First-principles data

DFT-PBE run on SnTa2 [P63/mmc, No. 194] finished: mass per unit volume = 13.85 g cm⁻³, mean nearest-neighbor separation = 2.810 Å, unit-cell parameter a = 4.842 Å, unit-cell edge length c = 5.677 Å, average distance from the Sn site to its 11 nearest neighbors = 2.988 Å
DFT-PBE run on ClNNa2 [P-6m2, No. 187] finished: mass per unit volume = 2.021 g cm⁻³, mean nearest-neighbor separation = 2.387 Å, unit-cell parameter a = 3.943 Å, unit-cell edge length c = 11.65 Å, average distance from the Na site to its 6 nearest neighbors = 2.735 Å
DFT-PBE run on AlC2W3 [P63/mmc, No. 194] finished: mass per unit volume = 13.24 g cm⁻³, mean nearest-neighbor separation = 2.244 Å, unit-cell parameter a = 3.057 Å, unit-cell edge length c = 18.67 Å, average first-shell bond length around the W site = 2.152 Å
DFT (LDA) run on AsCd2O7V [C2/m, No. 12], C2/m configuration, 100% heteroatomic pairs finished: mass per unit volume = 5.193 g cm⁻³, mean nearest-neighbor separation = 1.791 Å, unit-cell parameter a = 10.78 Å, b-axis lattice constant = 8.909 Å, unit-cell edge length c = 6.897 Å, conventional unit-cell parameter β = 116.7 °
DFT (LDA) run on Li4WO4 [I4/mmm] finished: mass per unit volume = 5.002 g cm⁻³, mean nearest-neighbor separation = 1.902 Å, unit-cell parameter a = 6.765 Å, unit-cell edge length c = 3.999 Å, average distance from the Li site to its 6 nearest neighbors = 2.162 Å
DFT-PBEsol run on AlAsGa2N2 [P3m1, No. 156] finished: mass per unit volume = 5.218 g cm⁻³, mean nearest-neighbor separation = 2.022 Å, unit-cell parameter a = 3.390 Å, unit-cell edge length c = 17.23 Å, average distance from the As site to its 4 nearest neighbors = 2.353 Å
DFT-PBE run on MgN2Si [P3m1, No. 156] finished: mass per unit volume = 3.011 g cm⁻³, mean nearest-neighbor separation = 1.793 Å, unit-cell parameter a = 3.107 Å, unit-cell edge length c = 5.306 Å, average first-shell bond length around the Si site = 1.647 Å; vs observed: MgN2Si (Pna21): density 3.12 g/cm³ (X-ray density, X-ray powder diffraction)
DFT (LDA) run on AlBiO2Te [I4mm, No. 107] finished: mass per unit volume = 7.630 g cm⁻³, mean nearest-neighbor separation = 2.236 Å, unit-cell parameter a = 3.707 Å, average distance from the Al site to its 4 nearest neighbors = 1.871 Å